Computed values

Crystal	Space group	Theory	Density of states at the Fermi energy [per eV per atom]
Zr2CrPd	P4/mmm	r²SCAN	0.70